First-principles data

According to r²SCAN, an In atom (bonded to 6 O; 3.92 Å from the defect) at an O vacancy holding two H (charge 0; as two H on metals; the missing O was bonded to 2 In, 1 Ga and 1 Zn; nearest metals In at 2.0 Å, In at 2.2 Å, Ga at 2.3 Å, Zn at 2.8 Å and Ga at 3.3 Å) in amorphous InGaZnO_x (In/Ga/Zn molar ratio 3/1/2) (remark: not checked against measurements; a learned potential made the glass; includes a lasting rearrangement of the glass; with the core hole its sign may differ) has an initial-state indium 1s core-electron binding energy minus its mean value in the film without defects of 0.12 eV and an In 1s binding energy shift in the initial-state approximation, relative to the same atom without the defect of 0.12 eV.

According to r²SCAN, an In atom (bonded to 5 O; 3.69 Å from the defect) at an O vacancy holding one H (charge +1; as H on metal; the missing O was bonded to 3 In; nearest metals In at 1.9 Å, In at 2.0 Å, In at 2.1 Å, In at 3.6 Å and In at 3.7 Å) in amorphous In-Zn oxide (In:Zn = 5:1) (remark: not checked against measurements; a learned potential made the glass; without the cell's charged background, about 0.2 eV higher per unit of positive charge; with the core hole its sign may differ) has an initial-state indium 1s core-electron binding energy minus its mean value in the film without defects of -0.29 eV and an In 1s binding energy shift in the initial-state approximation, relative to the same atom without the defect of 0.06 eV.